Calculated properties

When a neutral Se vacancy in Y8GeSe3S3 (R-3m) (30-atom cell, from the pure elements) is calculated with DFT-PBEsol, the defect formation energy is 4.03 eV. We ran DFT-r2SCAN on Y at the La position in Rb2AcLaSe4 (P2/m) (1 in 4) and found that its unit-cell edge length a is 7.809 Å, its cell parameter along the b axis is 4.506 Å, its unit-cell parameter c is 8.385 Å, its average distance from the impurity site to the 6 nearest atoms is 2.944 Å and its change in average atomic volume is -1.214 %.